DFT results

Compound	Space group	Case	Functional	Remark	Result
InGaZnO4	P2/m	Rh incorporated on the Ga sublattice, Ga and Zn ordered in rows, charge +1, spin 1/2, about Cs symmetry, nucleus: Ga with 4 O at 1.88 to 1.91 Å, 3.15 Å from the atom with the most spin	hybrid DFT (HSE06)	the isotropic part lacks core polarization	⁶⁹Ga principal hyperfine coupling constant (smallest in magnitude) -6.25 MHz; ⁶⁹Ga principal hyperfine coupling constant (second largest in magnitude) -7.24 MHz; largest-magnitude principal value of the ⁶⁹Ga hyperfine tensor -7.33 MHz
amorphous oxide with a metal composition of In:Ga:Zn = 2:1:1	-	O atom (bonded to 3 In; to 4 In without the defect; 3.04 Å from the defect) at an O vacancy holding one H (charge -1; as H on metal; the missing O was bonded to 3 In and 1 Zn; nearest metals Ga at 1.6 Å, In at 1.7 Å, In at 2.4 Å, Zn at 3.0 Å and In at 3.6 Å)	DFT (r2SCAN)	not checked against measurements; a learned potential made the glass; metals trap two of the electrons, and in HSE06 such forms are almost never as stable as charge +1; without the cell's charged background, about 0.2 eV higher per unit of positive charge; with the core hole its sign may differ	ΔE_B(O 1s, initial state) with respect to the pristine-film O average -0.24 eV; O 1s binding energy shift in the initial-state approximation, relative to the same atom without the defect -0.11 eV
diamond cubic Si	Fd-3m	Sn on Si's site next to interstitial H, charge 0, spin 1/2, about C3v symmetry, nucleus: Si with 4 Si at 2.34 to 2.37 Å and 1 H at 2.49 Å, 5.85 Å from the atom with the most spin, mean of 3 alike	r2SCAN on HSE06 geometries	this charge is never the stable one; sensitive to the k-mesh; the isotropic part lacks core polarization	A_iso(²⁹Si) -5.10 MHz; ²⁹Si anisotropic HFCC A_aniso (A∥ = A_iso + 2A_aniso) -3.35 MHz
Ru (0001), bare	-	bis(ethylcyclopentadienyl)ruthenium adsorbed on a full inhibitor layer of 1,3-dimethylimidazol-2-ylidene (bound by IMe → C5H7N2* + ½ H2; 3.8 per nm²), less one molecule per cell,, supercell area of 1.57 nm²	transition-state theory on r2SCAN+rVV10	not checked against measurements; with estimated vibrations	activation energy for molecular desorption from the Arrhenius equation at 250 °C 0.91 eV; log10 of the pre-exponential factor for molecular desorption in s⁻¹ at 250 °C 18.2; common logarithm of k_des in s⁻¹ for the molecularly adsorbed species leaving intact at 150 °C 7.4; common logarithm of k_des in s⁻¹ for the molecularly adsorbed species leaving intact at 250 °C 9.5; common logarithm of k_des in s⁻¹ for the molecularly adsorbed species leaving intact at 350 °C 10.9
borophosphosilicate glass with three B and two P to 14 Si (modelled as Si28B6P4O75)	-	reaction Si-O + HF → Si-F + H-O of one molecule with one Si-O bond, at one 1.61 Å bond picked as typical, with the attacked Si bonded to 4 O, and the leaving O to 2 Si at an angle of 150° to the bond	rev-vdW-DF2 on r2SCAN+rVV10 geometries	not checked against measurements; the glass is a bond-switching model	energy of the pre-reaction complex relative to the gas-phase molecule and the bare glass -0.38 eV
GaN (space group P63mc) doped with 1.2×10²¹ cm⁻³ Cd (2.78% of the Ga sublattice)	-	neutral dopants arranged periodically, fixed undoped r2SCAN cell, without spin-orbit interaction	HSE06 on r2SCAN geometries	not checked against measurements; its carriers are neither clearly free nor bound; the valence band edge is ill-defined	computed mean energy of the second-lowest minority-spin impurity band in the gap (above the valence band edge) 0.46 eV; computed bottom of the second-lowest minority-spin impurity band in the gap (above the valence band edge) 0.42 eV; computed top of the second-lowest minority-spin impurity band in the gap (above the valence band edge) 0.570 eV; filling of the second-lowest minority-spin impurity band in the gap 25 %; share on Cd of the second-lowest minority-spin impurity band in the gap 12 %; percentage of the second-lowest-energy minority-spin dopant-induced gap band residing on atoms next to cadmium 45 %
amorphous SiOₓ with x = 1.75 (modelled as Si40O70)	-	reaction Si-O + HF → Si-F + H-O of one molecule with one Si-O bond, at one 1.63 Å bond picked for a low transition state, with the attacked Si bonded to 4 O, and the leaving O to 2 Si at an angle of 119° to the bond	transition-state theory on r2SCAN+rVV10	not checked against measurements; the glass is a bond-switching model; may be several orders of magnitude too high; the attacked bond doesn't fully break; no tunnelling or back reaction	base-10 logarithm of the unimolecular rate constant in s⁻¹ for reaction of the pre-reactive complex at 25 °C 0.6; decadic logarithm of the rate in s⁻¹, normalised per bond, with the dissolved molecules in equilibrium with 1 bar of gas at 25 °C -0.7
amorphous oxide with a metal composition of In:Ga:Zn = 10:1:1	-	O atom (bonded to 3 In and 1 Zn at 2.13 to 2.28 Å), quenched, defect-free, sample ID 2	DFT (r2SCAN)	such values missed their lab check; a learned potential made the glass	nuclear quadrupole coupling constant C_Q of ¹⁷O 4.42 MHz; η_Q 0.50
gadolinium-doped GaN, hexagonal BN-like polymorph with planarity enforced, 16.7% cation-site doping	-	on a wurtzite-phase (0001) template at 0% epitaxial strain, single quasirandom Ga40Gd8N48 supercell	DFT (r2SCAN)	not checked against measurements	total energy relative to the wurtzite-structure film 450.2 meV per formula unit
Al-terminated L12 Al3Sc(100) with 8.2 O atoms per nm², deposited at random and annealed	-	2-sample average, 134 Å² lateral cell	DFT (r2SCAN)	not checked against measurements	k∥-conserving fraction of electron reflection 0.33; fraction of electron reflection that is interband 0.35
β-Si3N4(0001) (NH2: 6.0 nm⁻², NH: 6.0 nm⁻²)	-	etch step (*N)2(*NH)Si(OCH3) + HF(g) → (*N)2(*NH)SiF + CH3OH(g) (HF replacing OCH3), in-plane cell area of 1.50 nm²	rev-vdW-DF2//r2SCAN+rVV10	r2SCAN+rVV10 missed its lab check on barriers	E(TS) − E(adsorbed reactants) 1.79 eV; ΔE_TS vs. isolated reactants 1.12 eV; reverse activation barrier with respect to the adsorbed final state 1.97 eV
hcp Ru(0001) / 6 atomic planes of Ta-terminated anti-CdI2-type Ta2N(0001) / hcp Ru(0001) junction	-	bottom-to-top order, 9:7:9 commensurate interface supercell (surface cells per layer), max. strain 0.2%, layer-to-layer twist of close-packed rows 19°, then 19°	RPBE	the same calculation in r2SCAN missed its lab check; an idealized interface	adhesion energy between the Ta2N and the upper Ru 4.79 J/m^2
dried amorphous SiO2, with strained, exposed Si and 1.4 free OH per nm²	-	C atom (bonded to 3 H and Si; one of 3 alike) of intact adsorbed SiHMe3, coverage 0.69 per nm²	HSE06 ΔSCF on r2SCAN+rVV10 geometries	not checked against measurements; one small patch, and a learned potential made the glass; the surface is metastable, as it has a lower form; at best metastable, as a reacted form is lower	core-level C 1s binding-energy shift (relative to C bonded to 3 H and Si in gaseous SiHMe3) 0.58 eV
free-standing TiO2(100) (α-PbO2-type parent phase, Pbcn, No. 60, thickness of 5 cation layers)	-	indexed with a = 4.5 Å, b = 5.5 Å, c = 4.9 Å, no adsorbates	one-shot HSE06 on r2SCAN+rVV10 orbitals and geometries	not checked against measurements	surface energy (mean of both faces) 1.28 J/m^2
gaseous ZnMeCl	-	name: chloro(methyl)zinc	ωB97M-V//ωB97X-D3(BJ)	not checked against measurements	ionization energy (adiabatic) 10.34 eV; EA_adiab 0.14 eV; anion vertical detachment energy 1.20 eV
gas-phase DEA channel NbO(NH2)3 + e⁻ → NbO(NH2)2 + NH2⁻	-	-	r2SCAN-D4//ωB97X-D3(BJ)	not checked against measurements; a structure keeps a stray imaginary mode	reaction threshold energy from thermochemistry at 0 K 3.36 eV
pair of neutral Sc and In atoms in vacuum	-	head-on impact, CM-frame energies, lowest electronic state obtained	scalar-relativistic PBE0	not checked against measurements	apsis of the collision at 1000 eV 0.602 Å; apsis of the collision at 3000 eV 0.413 Å
Ge(NMe2)4 adsorbed on bare Cu(111)	-	molecular adsorbate, areal density 1.14 nm⁻²	r2SCAN+rVV10	-	substrate deformation energy E_def,sub 0.22 eV; adsorbate distortion energy 0.63 eV; interaction energy between the deformed adsorbate and the deformed surface -1.98 eV; non-local van der Waals contribution to the adsorption energy -0.99 eV
gas-phase silylation SiH2Cl2 + SiH2Cl2 → SiHCl2SiHCl2 + H2	-	-	transition-state theory with Eckart tunneling on PBE0-D3(BJ)//ωB97X-D3(BJ)	not checked against measurements	log10 k at 100 °C (high-pressure limit, k in cm³ molecule⁻¹ s⁻¹) -48.3; log10 k at 200 °C (high-pressure limit, k in cm³ molecule⁻¹ s⁻¹) -41.3; log10 k at 300 °C (high-pressure limit, k in cm³ molecule⁻¹ s⁻¹) -36.6; log10 k at 400 °C (high-pressure limit, k in cm³ molecule⁻¹ s⁻¹) -33.2
Al(CH2CHCH2)(C2H5)2/CoAl(110) with mixed Al/Co termination	-	-	rev-vdW-DF2	this method missed its lab check; a bond is so stretched that an adsorbate may be little more than its pieces	surface binding energy of the adsorbate, E_b (negative if bound) -2.85 eV; formation energy referenced to solid Al and gas-phase CH4 and H2 3.31 eV
fluorinated monoclinic ZrO2(-111), with 18.0 F per nm²	-	etch step *ZrF4 + HCl(g) → *ZrF4-Cl + H (on 1 O) (HCl splitting its H-Cl bond), at a site with one Zr that starts bonded to O at 1.97, O at 1.99, O at 2.24, F at 2.02, F at 2.07, F at 2.16 and F at 2.36 Å, 1.33 nm² cell	r2SCAN+rVV10	the surface is metastable, as it has a lower form	slab HOMO energy vs. vacuum before the reaction step -9.62 eV; lowest unoccupied level of the slab relative to the vacuum level before reaction -4.91 eV
C on O's site near the interface of amorphous SiO2 on amorphous InGaZnO4 (model 2)	-	4.0 Å into the amorphous InGaZnO4 from interface 1	HISS	one site in one model; one charge is only metastable; includes a wider rearrangement of the stack; an unsure charge correction; the same calculation in HSE06 missed its lab check	(+4/+3) charge transition level above the a-InGaZnO4 VBM 5.07 eV
TiSi2	Fddd	La diffusing by the vacancy mechanism, substitutional on the Si site, paired with a Si vacancy, a < b < c setting, chemical potentials limited by the elemental phases or spontaneous vacancy formation, competing compounds neglected	PBEsol on r2SCAN geometries	the same calculation in r2SCAN missed its lab check; may not be converged with the cell's size; diffusion in real samples may be far faster	Q with thermal equilibrium vacancies (Ti-rich limit) 2.16 eV; Q with thermal equilibrium vacancies (Si-rich limit) 3.17 eV
the reaction CHCHC* → CHC* + CH* on Co(0001)	-	-	optB88-vdW//rev-vdW-DF2	not checked against measurements	energy of reaction with all species adsorbed separately -0.05 eV
Ti5Si3	P6_3/mcm	Si vacancy defect	DFT (r2SCAN)	this method missed its lab check on diffusion in compounds; a lower path may exist; uses lower magnetic states in which it wasn't relaxed	E_m in the basal plane 4.19 eV; Q⊥c (formation plus migration), stoichiometric crystal at 300 °C 6.33 eV
gas-phase TS connecting the reactants CH3CH2OH and SiCl(OSiH3)3 with the products HCl and Si(OSiH3)3(OCH2CH3)	-	singlet path; second reactant: a molecular model of a chloride; surface modeled: silica	ωB97X-D3(BJ)	-	length of the breaking H–O bond 0.97 Å; Mayer bond order (MBO) of the H–O bond being broken 0.88; length of the breaking Si–Cl bond 2.28 Å; Mayer bond order (MBO) of the Si–Cl bond being broken 0.79; r(H–Cl) for the bond being formed 2.17 Å; Mayer bond order (MBO) of the H–Cl bond being formed 0.09
sinoite (Si2ON2)	-	K incorporated on the Si sublattice	hybrid DFT (HSE06)	-	zero-phonon line energy E_ZPL for capture of a hole by the defect with charge -3 3.54 eV; structural relaxation energy after a defect of charge -3 captures a hole 0.89 eV; mean phonon energy ħω for hole capture at q = -3 86 meV; Huang–Rhys factor S (lower bound, hole capture, q = -3) 10.4; classical NMP hole-capture barrier (initial charge state -3) 1.97 eV; vertical emission energy for radiative hole capture by the -3 state 2.65 eV
rutile GeO2	-	H interstitial defect, ground-state configuration along the migration path	DFT (r2SCAN)	not checked against measurements	minimum eigenvalue of the elastic dipole tensor P(q = +1), electron chemical potential at the VBM (positive for a defect that expands the host) -1.5 eV; middle principal elastic dipole moment at charge +1, Fermi level at VBM (sign convention: positive expands the crystal) 4.1 eV; maximum eigenvalue of the elastic dipole tensor P_ij for q = +1 and E_F = E_VBM (positive = expansive) 11.1 eV
SiIN(CH3)2(ads) → N(CH3)2(ads) + SiI(ads) on Mo3Si(110) with Si termination	-	-	harmonic transition-state theory on rev-vdW-DF2	this method missed its lab check on barriers	log10 of the forward rate constant in s⁻¹ at 200 °C 7.3; log10 of the forward rate constant in s⁻¹ at 300 °C 8.5; log10 of the forward rate constant in s⁻¹ at 400 °C 9.3; log10 of the backward rate constant in site⁻¹ s⁻¹ at 300 °C and unit coverages 10.2
dissociative electron ionisation of an isolated SiFCl3 molecule into SiCl3⁺, atomic fluorine and 2 outgoing electrons	-	-	B2GP-PLYP-D3(BJ)//ωB97X-D3(BJ)	not checked against measurements	reaction threshold energy from thermochemistry at 0 K 14.37 eV
layered hexagonal (held flat) GaN with B on 8.33% of the cation sites	-	stress-free, one quasi-random Ga44B4N48 cell	DFT (LDA)	not checked against measurements	E − E_wz 445.1 meV per formula unit
B1-phase GaN with Sc occupying 33.3% of cation sites	-	relaxed lattice parameters and positions (zero stress), one Ga32Sc16N48 SQS, no configurational averaging	DFT (r2SCAN)	the same calculation in r2SCAN+rVV10 missed its lab check	E − E_wz 381.4 meV per formula unit